First-principles data

TaRuPb2O6 (P4/mmm), ε_biax = -1% in the (110) plane
functional: r2SCAN meta-GGA
lattice constant a: 4.021 Å
lattice constant c: 7.941 Å
density: 10.25 g/cm³
mean distance to the nearest neighbour: 2.122 Å
shortest distance from Pb to its first shell of neighbours: 2.662 Å
longest distance from Pb to its first shell of neighbours: 3.000 Å

CaGeS2 (Fd-3m)
functional: DFT (PBEsol)
lowest optical phonon at the zone centre (negative if imaginary): 35.04 cm⁻¹
onset of strong absorption (10 per μm): 2.533 eV
reflectance at 589 nm: 34.59 %
refractive index at 589 nm: 3.851
extinction coefficient at 589 nm: 0.140
refractive index at 193 nm: 0.675

Ir4VSi5 (P3m1)
functional: DFT (PBEsol)
volume: 15.3 Å³/atom

Ti6CuRhPt4 (Fmmm)
functional: r2SCAN meta-GGA
volume: 15.0 Å³/atom

Na2TlSbO4 (I-42m)
functional: HSE06+BSE
binding energy of the lowest direct exciton: 0.965 eV
energy of the lowest bright exciton: 2.822 eV
refractive index at 589 nm with excitons: 2.294

NiAu4 (I4/mmm)
functional: vdW-DF3-opt1
density of states within about 0.2 eV of the Fermi level: 0.485 states/eV per atom

LuY2La3O9 (P3m1), ε_biax = -1.5% in the (10-10) plane
functional: CHGNet 0.3.0 (machine-learned potential)
energy relative to the unstrained cell: 0.600 meV/atom
mean in-plane stress, positive in tension: -0.657 GPa

PdTe5 (C2/m), ε_biax = -2% in the (001) plane
functional: rSCAN
density of states within about 0.2 eV of the Fermi level: 0.178 states/eV per atom